First-principles data

Compound  Space group  System  Theory  Remark  Result
Al2B2AsP2Sb  P1  -  LAK  doubtful: it includes the strain energy of another functional's geometry  energy of mixing from Al2B2As3Sb and Al2B2P3Sb in the Cm structure -14.01 meV/atom
LiFeTiO4  C2  neutral O vacancy (site 3 of 4), 28-atom cell  DFT (PBE)  -  mean outward shift of the defect site's first shell of neighbours 0.030 Å; largest shift of a host atom 2.221 Å